Computed values

RuB$_2$ (Pmmn) | r2SCAN+SOC | density of states within about 0.2 eV of the Fermi level 0.192 states/eV per atom
La3RhNi2Sn3 (P-62m), (10-10) surface, 19.2 Å film | BEEF-vdW | density of states within about 0.2 eV of the Fermi level 0.506 states/eV per atom
Sr$_3$Pd$_2$Ge$_4$, film with its surfaces parallel to the (110) planes, about 8 Å thick (on the ordered crystal's own axes), with Cu for the outermost Pd | r2SCAN meta-GGA | density of states within about 0.2 eV of the Fermi level 0.539 states/eV per atom
CaCu$_2$Si (R$\bar{3}$m), (11$\bar{2}$0) surface plane, 6.1 Å film | MS0 | density of states within about 0.2 eV of the Fermi level 0.392 states/eV per atom
Nb$_6$WPd (I4/mmm), (100) surface plane, 6.9 Å film | r2SCAN meta-GGA | density of states within about 0.2 eV of the Fermi level 1.227 states/eV per atom
LaRhNiAl$_2$ (P4/nmm), (100) surface plane, 6.4 Å film | DFT (PBEsol) (remark: doubtful) | density of states within about 0.2 eV of the Fermi level 0.793 states/eV per atom
LaIr$_2$PdAl$_4$ (R$\bar{3}$m), (10$\bar{1}$0) surface plane, 3.7 Å film | HSE06 hybrid DFT (remark: doubtful) | density of states within about 0.2 eV of the Fermi level 0.430 states/eV per atom
Sr$_4$RhAg$_2$, film with its surfaces parallel to the (110) planes, about 13 Å thick (on the ordered crystal's own axes), with Ca for the outermost Sr | HSE06 hybrid DFT | density of states within about 0.2 eV of the Fermi level 0.554 states/eV per atom